Calculations on orthorhombic TaCuRb2Se4 (Fddd) with HSE06 yield a theoretical minimum vertical gap between the valence and conduction bands of 3.07 eV. With r²SCAN, we obtain for tetragonal ZnLuF5 (I-4) a D_calc of 4.99 g/cm^3 and a cohesive energy (E_coh) of 4.96 eV per atom. Calculations on tetragonal MgBaK3Si (P4/nmm) with GGA-PBEsol yield a volume of 49 Å³/atom. With HSE06, we obtain for PbNb2O6 (P-31m) an E_form of -2.4 eV per atom. Calculations on Ca3AsN (Imma) with r²SCAN+rVV10 yield an E_form of -1.3 eV per atom. Calculations on rhombohedral Zn3YP3 (R3m) with r²SCAN yield an E_form of -0.8 eV per atom. With r²SCAN+rVV10, we obtain for monoclinic Cr2Ag2O7 (C2/m) a D_calc of 4.65 g/cm^3, an energy relative to competing phases of 7 meV per atom and a cohesive energy (E_coh) of 4.47 eV per atom. As measured, Cr2Ag2O7 (P-1) has a density of 4.77 g/cm³. With PBEsol, Reuss's bound at 300 K, we obtain for rhombohedral CaCN2 (R-3m) a PBEsol Reuss bulk modulus K_R at 300 K of 65.8 GPa. With r²SCAN, we obtain for rhombohedral TlAsTe2 (R-3m) a theoretical band-gap energy of 0.4 eV. Experiment gives TlAsTe2 (amorphous) an optical gap of 0.62 eV (300 K). Calculations on BaCd4As3 (R-3m) (wavelength: 1550, thickness: 10) with r²SCAN yield a minimum plasma frequency over polarization directions of 1.31 eV, a ratio of the two largest principal plasma energies (smaller/larger) of 1, a photon-energy span of the optically clear window above the lowest-lying plasmon mode of 0.00 eV, a reflectivity R(λ = 1550 nm) of 70 %, a plasmonic quality factor −ε_1/ε_2 at 1550 nm of 1.13 and a L* value of 67. Calculations on tetragonal Bi2DyO4I (P4/mmm) with HSE06 (remark: 4f levels left out) yield a theoretical minimum vertical gap between the valence and conduction bands of 2.66 eV. Calculations on monoclinic WBaO2F4 (Cm) with r²SCAN yield a theoretical band-gap energy of 4.5 eV.